DFT results

In2Al2As3P (#42), neutral Va_As (site 2 of 2), 40-atom supercell, referenced to the pure elements by r2SCAN+D3(BJ)-ATM (remark: doubtful: it includes the strain energy of another functional's geometry) => defect formation enthalpy ΔHf 3.84 eV
CdCl2 (R-3m), sheet, 2 layers by r2SCAN+D3(BJ) => mean nearest-neighbour (NN) spacing 2.643 Å, thickness d from the bottommost to the topmost atom 8.793 Å, average layer spacing d_avg 5.894 Å
CdZnCl4 (C2/m) by PBE+D3(BJ) => lowest optical-branch frequency at the BZ center (negative for an imaginary mode) 55.89 cm^-1
MgZn3O4 (#8), (010) surface plane, slab thickness = 4.9 Å by DFT (PBEsol) => electron affinity 3.94 eV
GeSe2O6 (#14) by DFT (PBE) => volume per atom 14.8 Å^3/atom
chalcopyrite AISe, (110) surface plane, slab thickness = 6.4 Å by DFT (PBEsol) => electron affinity 4.40 eV
AgTe2Se (#139) by revPBE+D3(BJ) => volume per atom 24.9 Å^3/atom
β-Si3N4 (P63/m), (0001) surface, 4.4 Å film by WC => E_vac − E_VBM 5.83 eV